r²SCAN run on H|Ge2Si1|H at −0.98% strain with 6×10¹² electrons per cm² finished: Stark contribution to the band-gap shift = 81 meV, gate bias (V_G) = 1.72 V, capacitance equivalent thickness = 1.85 nm
Our DFT code (LDA, charged gate) run on Br|Ge2|H at +0.27% strain with 19.35×10¹² holes per cm² finished: Stark contribution to the band-gap shift = 28 meV, capacitance equivalent thickness = 1.38 nm
VASP (PBE, rigid bands) run on CN|Si3Ge1|H at +1% strain with 12×10¹² holes per cm² finished: Stark contribution to the band-gap shift = -133 meV, capacitance equivalent thickness = 1.88 nm
VASP (PBE, rigid bands) run on H|Si2Ge3|H at +0.35% strain with 15×10¹² electrons per cm² finished: Stark contribution to the band-gap shift = -158 meV